* PH₄Br (P4/nmm, No. 129): HSE calculated lowest direct bandgap 5.42 eV
* SnGeF₄ (P2₁, No. 4): HSE calculated lowest direct bandgap 5.20 eV
* NbHSe₂ (P6₃/mmc, No. 194): HSE calculated lowest direct bandgap 2.58 eV
* InBO₂ (P6₃/m, No. 176): HSE calculated lowest direct bandgap 2.47 eV
* CsS₂O₄ (P2₁/c, No. 14): HSE calculated lowest direct bandgap 3.80 eV
* Sm3NbO7 (C2221): HSE (remark: 4f levels left out) calculated lowest direct bandgap 4.61 eV
* CdRb₂O₂ (Pbcn, No. 60): HSE calculated lowest direct bandgap 2.71 eV
* CsICl₄ (I4/mcm, No. 140): HSE calculated lowest direct bandgap 3.48 eV